Formula & Symmetry & Method & Shortest distance from Hg to its first shell of neighbours [Å] & Longest distance from Hg to its first shell of neighbours [Å] \\
\hline
ordered Cd0.25Hg0.25Zn0.5S & Cm, monoclinic & DFT (r2SCAN) & 2.516 & 2.545 \\
Hg6Si2O7 & C2/m & DFT (PBEsol) & 2.149 & 2.158 \\
ordered Cs0.25K0.75HgSb & P2/m, monoclinic & DFT (PBE) & 2.819 & 2.853 \\